dissociation of MoO2(acac)2* into MoO(acac)2* and O* on Mo(321) predosed with 7.8 H per nm², 1.67 nm² cell, acac: acetylacetonate
functional: rev-vdW-DF2
remark: this method missed its lab check on clean surfaces' barriers; the barrier may be far too high, as the path may not begin at the reactant's lowest pose; no saddle was found on the path
ΔE_max of the proposed path vs. adsorbed reactant: 1.01 eV
peak energy of the proposed reaction pathway with respect to the gaseous reactant: -5.38 eV